Task: estimate the HISS result for O vacancy near the amorphous Al2O3/amorphous SiO2 interface (depth in a-SiO2 = 0.5 Å, relative to interface 1) (remark: one site in one model; shallow levels aren't counted; the defect moves or rebonds away from this site; includes a wider rearrangement of the stack).
Answer: stable charge state at the a-Al2O3 VBM 2 e and stable charge q with the Fermi energy at the amorphous Al2O3 conduction-band edge -2 e

Q: What does ωB97M-V//ωB97X-D3(BJ) give for the gas-phase dissociative electron attachment e⁻ + AsCl2(hmds) → AsCl2 + hmds⁻ (hmds: bis(trimethylsilyl)amido) (remark: not checked against measurements)?
A: The thermochemical threshold E_th(0 K) is 0.60 eV.

Q: What does r²SCAN+rVV10 on rev-vdW-DF2 geometries give for an ordered monolayer of the carboxylic acid C9H18O2 (R-COOH → RCOO* + ½ H2, R = octyl) on adsorbate-free NiAl(110) (4.33 molecules per square nanometre, with 1 in the computational cell) (remark: this kind of calculation missed its lab check; such changes were mostly too negative)?
A: The ΔΦ is -1.97 eV.

Task: estimate the r²SCAN-D4/SMD//B3LYP-D4 result for the aqueous cleavage of the Si-O bond of Si(OH)2F-OSi(OH)3 (a cluster model of SiO2) by H3PO4 (1 further explicit water, etchant at 1 mol/L, associative path) (remark: this method missed its lab check).
Answer: Gibbs free energy of activation ΔG‡ at 25 °C for the greatest climb from the reactants or any previously reached minimum 57.2 kJ mol⁻¹ and per-bond log10 TST rate (rate in s⁻¹) for 1 M etchant at T = 25 °C 2.8